formula  symmetry  case  functional  remark  result
InAlO3  P63/mmc, #194  -  RPBE  doubtful: it includes the strain energy of another functional's geometry  formation energy -2.08 eV per atom
calcium chloride (CaCl2)  -  2D slab  PBEsol+D3(BJ)  -  formation energy -2.47 eV per atom
Zr2S3Te  C2, #5  -  DFT (r2SCAN)  -  Zr–neighbour distance averaged over the 4 closest atoms 2.500 Å
InBiPBr  -  2D slab, 180°-twisted bilayer, Bi-on-Br stacking  DFT-LDA  doubtful  electron work function 5.36 eV
Al2PAs  R3m, #160  -  DFT (PBEsol)  -  effective mass of electrons 0.31 mₑ
Zn2PI  -  2D slab, 180°-twisted bilayer, I-on-P stacking  GLLB-SC  -  computed minimum direct energy gap 1.668 eV
MnFeCo2Pd2Ni2  Pmmm, #47  superlattice with 1/1 periodicity  DFT (PBE)  doubtful: it includes the strain energy of another functional's geometry  formation energy -0.01 eV per atom
indium monotelluride (InTe)  -  2D slab, parallel-stacked bilayer, Te on top of Te  PBE+D3  -  E_vac − E_CBM 3.93 eV
Cu6GaSn  P-3m1, #164  superlattice with 2/2 periodicity  SevenNet-0 (machine-learned potential)  -  formation energy -0.04 eV per atom
Hf2S2TeSe  P3m1, #156  superlattice with 1/1 periodicity  DFT (r2SCAN)  doubtful: it includes the strain energy of another functional's geometry  formation energy -1.53 eV per atom
MoSSe  -  sheet  DFT (PBEsol)  doubtful  VBM depth below vacuum 6.10 eV
TaSSe  -  sheet, two layers, parallel, Se over Ta  PBE+D3(BJ)  -  lattice constant a 3.368 Å; average distance from each atom to its closest neighbor 2.512 Å; separation of the outermost nuclei along the surface normal 9.400 Å; centre-to-centre interlayer spacing 6.151 Å
AgAuY2O4  P-6m2, #187  -  DFT (r2SCAN)  doubtful: it includes the strain energy of another functional's geometry  formation energy -2.51 eV per atom
InBPSb  P3m1, #156  -  HSE06@PBE  -  computed E_gap 0.81 eV
FePdNiPt  P4/mmm, #123  superlattice with 1/1 periodicity  EAM (force field)  -  mean atomic volume 13.0 Å³ per atom
rhombohedral BiAlO3  -  -  RPBE  -  directional harmonic mean hole mass ⟨1/m_h*⟩⁻¹ 1.545 mₑ